Computed values

Calculations on an ordered monolayer of the alkyne C12H5F17 (R-C≡CH → RCC* + ½ H2, R = 1H,1H,2H,2H-perfluorodecyl) on bare Ir(111) (2.62 molecules per nm², 1 per cell) with rev-vdW-DF2 (remark: this kind of calculation missed its lab check) yield a z_max(molecules) − z_max(uncoated surface), excluding H atoms of 11.4 Å.
With harmonic transition-state theory on RPBE//rev-vdW-DF2, we obtain for the reaction Ru(CH2CHCHCH2)(PhEt)* → Ru(CH2CHCHCH)(PhEt)* + H* on Ru(10-15) precovered with 5.9 CO per nm² (1.69 nm² cell, PhEt: ethylbenzene) (remark: an adsorbed state may be short-lived; may be too fast, as any rise to the separated fragments isn't counted) a log₁₀ of the forward rate constant k_f (s⁻¹) at 200 °C of 6.4, a log₁₀ of the forward rate constant k_f (s⁻¹) at 300 °C of 7.4 and a log₁₀ of the forward rate constant k_f (s⁻¹) at 400 °C of 8.2.
Calculations on a near-interface V_Ga for Si3N4 on polar-face Al0.25Ga0.75N (3.9 Å into the Al0.25Ga0.75N from interface 2 (N-face (000-1) Al0.25Ga0.75N against Si3N4), site bonded to 4 N) with HSE06 (remark: one site in one model; this method missed its lab check) yield a +1/0 trap level above the Al0.25Ga0.75N valence band edge of 1.12 eV, an energy from the +1/0 defect transition level up to the Al0.25Ga0.75N CBM of 2.60 eV, a +1/0 trap level above the valence band edge of amorphous Si3N4 of 0.69 eV and a conduction band minimum of amorphous Si3N4 minus the (+1/0) charge transition level of 3.75 eV.
Calculations on the aqueous equilibrium [Cr(NH2OH)(H2O)5]³⁺ + NH2OH ⇌ [Cr(NH2OH)2(H2O)4]³⁺ + H2O (ligand, in any protonation state: hydroxylamine) with ωB97M-V/C-PCM//B3LYP-D4 with no outer waters (remark: the same calculation in ωB97M-V/SMD missed its lab check) yield a log10 of the stability constant at 25 °C of 8.3.
With r2SCAN on HSE06 geometries, we obtain for a C–Si defect pair (C_O–Si_Hf) in monoclinic HfO2 (P21/c) (charge -1, spin 1/2, on the O site with 4 Hf at a mean 2.20 Å, about C1 symmetry, nucleus: Hf with 6 O at 2.02 to 2.31 Å and 1 C at 2.33 Å, 2.33 Å from the atom with the most spin) (remark: this charge is never the stable one) a Voronoi atomic spin population ρ of 0.016 electrons.
Calculations on vacancy-mediated Ir diffusion in Ru-Al compound RuAl (Pm-3m) (occupying the Al lattice site, associated with a missing Al atom) with r²SCAN (remark: not checked against measurements; the vacancy wasn't relaxed in its final electronic state; in the lowest pair an atom of Ru has filled the Al vacancy and left its own site empty) yield a vacancy–solute binding energy, positive for attraction of 0.79 eV.
Calculations on a free-standing (001) film of 6 cation layers cut from antipolar orthorhombic (Pbca) HfO2 (indexed on a 10.0 × 5.2 × 5.0 Å cell, bare, doped with 2 Al for Hf and 1 O vacancy per 52 Å² cell, dopants in the outermost cation layer) with r2SCAN on r2SCAN+rVV10 geometries (remark: the same calculation in r2SCAN+rVV10 missed its lab check; the doped film is only metastable with the dopants in the middle) yield a segregation energy relative to the film center (negative = favorable) of -1.291 eV per Al.
Calculations on an ordered monolayer of the phosphonic acid C18H39O3P (R-PO(OH)2 → RPO3H* + H*, R = octadecyl, H* on a surface anion) on clean β-Ga2O3(010) slab (surface density 1.46 molecules per nm², 1 in each cell) with rev-vdW-DF2 (remark: this kind of calculation missed its lab check; such changes were mostly too negative; protons moved, so the layer isn't quite the equation's product) yield a ΔΦ (vacuum level shift, no band bending) of -0.38 eV.
Calculations on the band of the rock of CH3 bonded to N (the 2nd highest in wavenumber of 3 such; 3 modes per cell) at the reacting site after the step N-H* + Hf(NMe2)4 → N-Hf(NMe2)3* + HNMe2 on (10-10) face of beta-Si3N4 carrying 4.5 NH2 sites and 4.5 NH sites per nm² (lateral cell size 1.3 nm²) with r2SCAN+rVV10 (remark: such values missed their lab check in r2SCAN+rVV10; the product may have lower forms) yield an intensity-weighted ⟨ν̃_harm⟩ of 1148 cm-1 and a harmonic frequency ω of the deuterated analog (D for H) of 922 cm-1.
Calculations on the decomposition of surface-bound NH3 to surface-bound NH2 and H on Mo(321) with 14.4 coadsorbed NH per nm² (simulation cell of 1.11 nm² in the surface plane) with optB88-vdW//rev-vdW-DF2 (remark: the same calculation in rev-vdW-DF2 missed its lab check on clean surfaces' barriers; the search may have missed a lower arrangement of the layer) yield an energy barrier for the surface reaction from the adsorbed initial state of 0.52 eV, an E_a,rev (from separately adsorbed products) of 1.87 eV and a change in transition-state energy from the clean surface, with both energies relative to the gas of 0.30 eV.
With r²SCAN, we obtain for an O interstitial defect near the Al2SiO5–GaN(0001) interface (0.0 Å into the amorphous Al2SiO5 from interface 2, the N face, (000-1), of GaN against Al2SiO5, bonded to 1 Al + 3 Ga at charge +2, bonded to 1 Ga + 2 Si at charge -2) (remark: one site in one model; a metastable level in HSE06; the same calculation in HSE06 missed its lab check) a 0/-1 trap level above the GaN valence band edge of 2.14 eV and a -1/-2 trap level above the GaN valence band edge of 1.81 eV.
With B2GP-PLYP-D3(BJ)//ωB97X-D3(BJ), we obtain for gaseous Mg(EtCp)(OH) (name: (ethylcyclopentadienyl)(hydroxo)magnesium) (remark: not checked against measurements; the ion is at best metastable) an adiabatic electron affinity (EA_a) of 0.05 eV and a vertical detachment energy (VDE) of the anion of 0.65 eV.
With r2SCAN-D4/SMD//B3LYP-D4, we obtain for the aqueous reaction C2H12O4Si4 (SMILES C[Si]1(C)O[SiH2]O[SiH2]O[SiH2]O1) + HF → SiF(CH3)2(OSiH2OSiH2OSiH2OH) (1 molar in pure water, molecules treated as undissociated, explicit solvent omitted) (remark: checked against only a few measurements; the continuum hydrates HF too weakly) a free energy of reaction ΔG_r (T = 25 °C) of -11.8 kJ/mol.
Calculations on an In interstitial defect (In_i) in molybdenum silicide (MoSi2) (I4/mmm) with RPBE on r2SCAN geometries (remark: not checked against measurements; may not be converged with the cell's size; a lower, disordered structure isn't counted; it pushes an atom of Si off its site) yield a solution energy of In relative to bulk In of 7.18 eV.
Calculations on the reaction CH3NCH* + O* → CH3NC* + OH* on the Ni(111) surface with harmonic transition-state theory on r2SCAN+rVV10//rev-vdW-DF2 (remark: the same calculation in rev-vdW-DF2 missed its lab check on barriers) yield a log10(k_f/s⁻¹) at 200 °C, per site at unit coverages of 1.3, a log10(k_f/s⁻¹) at 300 °C, per site at unit coverages of 3.6, a log10(k_f/s⁻¹) at 400 °C, per site at unit coverages of 5.2 and a log10 of the reverse reaction rate per site in s⁻¹ at unit coverages and 300 °C of 1.1.
With rev-vdW-DF2, we obtain for Hf(HCl)(NH2)CpCl adsorbed on Hf/N-terminated HfN(100) (remark: some starts fell apart, so it may be short-lived) a nearest-neighbour Hf_ads–N_surf distance of 2.09 Å, a nearest-neighbour distance from adsorbate Hf to surface Hf of 3.02 Å, a nearest-neighbour C_ads–Hf_surf distance of 2.39 Å, a nearest-neighbour Cl_ads–Hf_surf distance of 2.72 Å, a nearest-neighbour N_ads–Hf_surf distance of 2.28 Å and a longest Hf-C bond length in the adsorbate of 2.30 Å.